{"formula": "Mg6RuO8", "sg": "Fm-3m", "xc": "r²SCAN", "magnetic moment per atom [Bohr magnetons per atom]": 0.00}
{"formula": "BaAg2MnV2O8", "sg": "P-3", "xc": "r²SCAN+U", "remark": "the magnetic order is undecided", "largest site-resolved magnetic moment [μ_B]": 4.18, "saturation magnetization [T]": 0.30, "energetic preference for ferromagnetism over the lowest-lying alternative ordering [meV per magnetic atom]": 0.0}
{"formula": "Pt3Pb2Se2", "sg": "No. 63", "xc": "r²SCAN+rVV10", "magnetic moment per atom [Bohr magnetons per atom]": 0.00}
{"formula": "CoSeS", "sg": "No. 198", "case": "(110) facet", "xc": "r²SCAN", "E_surf [J m⁻²]": 0.79}
{"formula": "BaTi5O11", "sg": "No. 14", "xc": "HSE06", "K_HSE06 [GPa]": 140, "HSE06 shear modulus G [GPa]": 72, "modulus of elasticity (HSE06) [GPa]": 184}
{"formula": "CaCu5-type YCu5", "xc": "revTPSS", "magnetic moment per atom [Bohr magnetons per atom]": 0.00}
{"formula": "Zr2ReIn", "sg": "No. 225", "case": "(111) facet", "xc": "r²SCAN", "vacuum work function [eV]": 4.04}
{"formula": "BaSn3S4", "sg": "No. 166", "xc": "r²SCAN+rVV10", "magnetic moment per atom [Bohr magnetons per atom]": 0.00}
{"formula": "NdTh8", "sg": "I4/mmm", "case": "(411) surface", "xc": "r²SCAN", "vacuum work function [eV]": 3.34}
{"formula": "Li2MnSiO4", "sg": "Pmn21", "xc": "the RPA on formation and cohesion (on r²SCAN's orbitals)", "cohesive energy E_coh from ACFDT-RPA [eV per atom]": 5.06}
{"formula": "FePd15Sn4", "sg": "No. 123", "case": "(100) facet", "xc": "r²SCAN", "E_surf [J m⁻²]": 1.59}
{"formula": "RbNaS", "sg": "No. 129", "case": "(101) facet", "xc": "r²SCAN", "E_surf [J m⁻²]": 0.33}
{"formula": "CeHf7O16", "sg": "No. 1", "case": "(100) facet", "xc": "r²SCAN", "E_surf [J m⁻²]": 1.32}
{"formula": "KBiO2", "sg": "No. 15", "xc": "r²SCAN", "bulk elastic modulus [GPa]": 32}
{"formula": "hexagonal Laves phase FeBe2", "xc": "r²SCAN", "G-modulus [GPa]": 158, "Young's modulus [GPa]": 353}
{"formula": "Nb4FeP", "sg": "No. 124", "xc": "PBEsol", "ΔEf [eV per atom]": -0.45}
{"formula": "HfMoAl", "sg": "No. 38", "xc": "r²SCAN", "ΔEf [eV per atom]": -0.36}
{"formula": "BaZnCoF7", "sg": "No. 14", "xc": "r²SCAN+U", "atomic volume [A^3/atom]": 13.0}
{"formula": "GdFeAl4", "sg": "No. 51", "xc": "r²SCAN", "largest site-resolved magnetic moment [μ_B]": 7.14, "saturation magnetization [T]": 0.00, "abs((N_↑ − N_↓)/(N_↑ + N_↓)) at EF [%]": 0.00}
{"formula": "LaPS", "sg": "No. 62", "xc": "r²SCAN", "atomic volume [A^3/atom]": 23.4}
{"formula": "Co2Si3", "sg": "No. 54", "xc": "PBEsol+DMFT at 600 K with a fixed double counting", "magnetic-ion character at the poorer band edge in DMFT, set to 0 if gapless or if a wide band determines the gap [%]": 0.00}
{"formula": "BaTeO3", "sg": "P21/m", "xc": "r²SCAN+rVV10", "G-modulus [GPa]": 26, "Young's modulus [GPa]": 67}
{"formula": "ScVMo", "sg": "No. 74", "xc": "r²SCAN", "theoretical band-gap energy [eV]": 0.00}
{"formula": "Gd2S3-type Sc2O3", "case": "(100) facet", "xc": "DD-RSH-CAM, as a correction to r²SCAN", "DD-RSH-CAM ionization potential [eV]": 8.31, "DD-RSH-CAM electron affinity [eV]": 3.41}